{"compound": "Nb3Rh", "space_group": "Pm-3n", "method": "PBE", "net magnetic moment μ [μ_B/atom]": 0.0}
{"compound": "CuCl3", "space_group": "R-3", "method": "r²SCAN+rVV10", "net magnetic moment μ [μ_B/atom]": 0.5}
{"compound": "CsMnScTe3", "space_group": "Cmcm", "method": "r²SCAN+rVV10", "net magnetic moment μ [μ_B/atom]": 0.0}
{"compound": "K2LiAs", "space_group": "Cmcm", "method": "r2SCAN", "net magnetic moment μ [μ_B/atom]": 0.0}
{"compound": "KB3O5", "space_group": "C2/c", "method": "r2SCAN", "net magnetic moment μ [μ_B/atom]": 0.0}
{"compound": "LaZr2Zn6", "space_group": "P6/mmm", "method": "r2SCAN", "remark": "the magnetic order is undecided", "net magnetic moment μ [μ_B/atom]": 0.1}
{"compound": "Cs2Mn3S4", "space_group": "Ibam", "method": "HSE06", "net magnetic moment μ [μ_B/atom]": 0.0}
{"compound": "Mg2(OH)4·7H2O", "space_group": "P2", "method": "r²SCAN+rVV10", "net magnetic moment μ [μ_B/atom]": 0.0}
{"compound": "Li2Mn3V2Cl12", "space_group": "C2/m", "method": "PBE", "net magnetic moment μ [μ_B/atom]": 0.0}
{"compound": "rocksalt VC", "space_group": "Fm-3m", "method": "r2SCAN", "net magnetic moment μ [μ_B/atom]": 0.0}
{"compound": "K2MoCl6", "space_group": "I4/mmm", "method": "r²SCAN+rVV10", "net magnetic moment μ [μ_B/atom]": 0.0}
{"compound": "Ti5Sn2S12", "space_group": "C2/m", "method": "r²SCAN+rVV10", "net magnetic moment μ [μ_B/atom]": 0.0}
{"compound": "3R-NbS2", "space_group": "R3m", "method": "optB86b-vdW", "net magnetic moment μ [μ_B/atom]": 0.0}
{"compound": "Ti4P3", "space_group": "I-43d", "method": "r2SCAN", "net magnetic moment μ [μ_B/atom]": 0.0}
{"compound": "AgAuS", "space_group": "Cmcm", "method": "r²SCAN+rVV10", "net magnetic moment μ [μ_B/atom]": 0.0}
{"compound": "ScRh2Sn", "space_group": "Fm-3m", "method": "PBE", "net magnetic moment μ [μ_B/atom]": 0.0}